DFT results

crystal, case, functional, remark, result
"otherwise H-covered Si(001)-2×1, with one Sn atom just under the site", "reaction SiH2Cl2(g) → SiH2Cl* + Cl* (dissociative adsorption) at the two atoms of one dimer (bare Si and bare Si), 2.36 nm² cell", transition-state theory on RPBE//r²SCAN+rVV10, r2SCAN+rVV10 missed its lab check on barriers, "common logarithm of the barrier-crossing frequency per free site, in s⁻¹, from the gas at 1 Torr and 400 °C -1.0; common logarithm of the barrier-crossing frequency per free site, in s⁻¹, from the gas at 1 Torr and 600 °C -0.4; common logarithm of the barrier-crossing frequency per free site, in s⁻¹, from the gas at 1 Torr and 800 °C 0.0; common logarithm of the barrier-crossing frequency per free site, in s⁻¹, from the gas at 1 Torr and 1000 °C 0.3"
β-Si3N4(0001) terminated with 6.0 NH2 and 6.0 NH groups per nm², "reaction N-SiH3* + N → N-SiH2* + NH (hydrogen abstraction by a radical; following N-H* + SiH3(NiPr2) → N-SiH3* + HNiPr2; the grafted Si is bonded to one NH of the surface), in-plane supercell area of 1.50 nm²", transition-state theory on HSE06-D3(BJ)//r²SCAN+rVV10, not checked against measurements, common logarithm of the reaction rate in s⁻¹ per open site under 1 Torr of reactant gas at 100 °C 1.7; common logarithm of the reaction rate in s⁻¹ per open site under 1 Torr of reactant gas at 200 °C 2.3; common logarithm of the reaction rate in s⁻¹ per open site under 1 Torr of reactant gas at 300 °C 2.8; common logarithm of the reaction rate in s⁻¹ per open site under 1 Torr of reactant gas at 400 °C 3.2